| Compound | Case | Method | Remark | d_min(F_ads–Hf_surf) [Å] | F-Hf bond length to surface (max) [Å] | Vertical position with respect to the top non-H surface atom prior to adsorption [Å] |
|---|---|---|---|---|---|---|
| fluorinated (001) surface of monoclinic HfO2 with a bridging F coverage of 7.6 nm⁻² | F atom (bonded to 2 Hf of the surface) of reacted NF3 (split into NO (with O from the slab, with no bond to the surface) and 3 × F (on Hf)), areal coverage of 0.95 per square nanometer | r2SCAN+rVV10 | one of several forms of this termination; the surface is metastable, as it has a lower form; other products may be lower | 2.05 | 2.12 | -0.2 |